First-principles data

Compound  Symmetry  System  Method  Remark  Result
bare wurtzite ZnO(10-10)  -  ordered monolayer of the phosphonic acid C12H27O3P (R-PO(OH)2 → RPO3H* + H*, R = dodecyl, H* on a surface anion), packing density 2.98 molecules/nm², 1 per supercell  optB88-vdW on rev-vdW-DF2 geometries  not checked against measurements; protons moved, so the layer isn't quite the equation's product  per-molecule reaction energy ΔEr (from the uncoated surface and gaseous reactant, ΔEr < 0 favorable) -4.45 eV
gas-phase dissociative electron attachment e⁻ + Zr(SiH3)(OMe)3 → Zr(OMe)3⁻ + SiH3  -  -  PBE0-D3(BJ)//ωB97X-D3(BJ)  not checked against measurements  thermochemical reaction threshold ΔE(0 K) 2.40 eV
a-Si3N4 slab terminated by NH2 (4.3 nm⁻²) and NH (4.3 nm⁻²)  -  reaction N-H* + HfI4 → N-HfI3* + HI at a full inhibitor layer of butanal (bound by butanal → C4H8O*; 0.9 per nm²), A = 1.16 nm², P = 10 Pa  transition-state theory on HSE06-D3(BJ)//r2SCAN+rVV10  not checked against measurements; its edge-sharing tetrahedra may be unusually reactive; one patch of a glass that a learned potential made; other bonds change too; the slab has a lower form; with estimated vibrations  log kb (base 10, backward reaction, s⁻¹) at 250 °C 7.3; −kB d ln k_des/d(1/T) of the gaseous product at 250 °C 0.96 eV; log10 k_des (k_des in s⁻¹) for the gaseous product at 250 °C 6.6
rutile germanium dioxide  P4_2/mnm, no. 136  B interstitial migration, path: the lowest for long-range travel along one line, charge +3  DFT-HSE06  not checked against measurements  diffusion barrier 1.08 eV; ΔVm (> 0 if the migration barrier rises under compression) 2.0 Å^3; ∂Em/∂ε_biax in the (001) plane, tensile strain positive -99 meV/%; lowest (signed) strain coefficient of the migration energy among orientations, under uniaxial tension along [100] -71 meV/%; highest change in migration barrier per unit tensile strain over all orientations, uniaxial stress along [100] 16 meV/%
amorphous SiO2 surface bearing 4.1 OH groups per nm²  -  reaction O-H* + Hf(MeCp)2Me(OMe) → O-Hf(MeCp)2Me* + MeOH (Hf(MeCp)2Me(OMe) = methoxo(methyl)bis(methylcyclopentadienyl)hafnium) at a full inhibitor layer of butylphosphonic acid (bound by BuPO3H2 + OH* → PC4H10O3* + H2O; 3.4 per nm²), A = 1.45 nm², P = 10 Pa  transition-state theory on HSE06-D3(BJ)//r2SCAN+rVV10  not checked against measurements; a higher saddle may lie on the way; a spectator ligand has slipped on or left its metal; an unconfirmed saddle; one patch of a glass that a learned potential made; the separated products may be too high; the slab has a lower form; with estimated vibrations  log10 of the site-normalized net reaction rate in s⁻¹ at 150 °C, with competing channels neglected -34.8; log10 of the site-normalized net reaction rate in s⁻¹ at 250 °C, with competing channels neglected -29.1; log10 of the site-normalized net reaction rate in s⁻¹ at 350 °C, with competing channels neglected -25.2
alpha-Al2O3  R-3c  Ga on Al's site next to interstitial H, charge +1, atom: O with 1 H at 1.00 Å, 3 Al at 1.91 to 2.17 Å and 1 Ga at 2.28 Å, 1.0 Å from the defect  r2SCAN ΔSCF  such values missed their lab check  O 1s BE shift vs. pristine crystal 2.38 eV; initial-state O 1s binding-energy shift with respect to the pristine crystal 2.28 eV; core-hole screening component of the oxygen 1s XPS chemical shift vs. the defect-free crystal 0.10 eV
CH2OH* fragmentation step giving CH2* + OH* on an Pt(111) slab  -  -  harmonic transition-state theory on RPBE//rev-vdW-DF2  -  200 °C forward rate constant, log10(k/s⁻¹) -1.6; 300 °C forward rate constant, log10(k/s⁻¹) 1.0; 400 °C forward rate constant, log10(k/s⁻¹) 2.9; log10 of the site-normalized backward rate constant in s⁻¹ at unit coverages, 300 °C 8.6
atomic F adsorbed on bare GaP(110)  -  coverage 0.80 per nm²  ωB97M-V//r2SCAN+rVV10  the same calculation in r2SCAN+rVV10 missed its lab check  Ead (negative values indicate attraction to the surface) -3.40 eV; adsorption energy using one-half the total energy of free F2 as the zero -2.59 eV